compound, symmetry, system, method, electronic density of states near the Fermi level (within about 0.2 eV) [states/eV per atom]
Ti₇Rh, #71, "(1 0 0) slab, 7.7 Å thin film", PBEsol, 1.527
Sc6Ga2N, Fm-3m, "(111) surface, 10.0 Å film", HSE06, 0.672
NbWAl6, C2/m, "(010) surface, 5.8 Å film", PBEsol, 0.356
TiNi₅, -, "(010) thin film, ~10 Å thick, outermost Ni replaced by Cu", BEEF-vdW, 0.836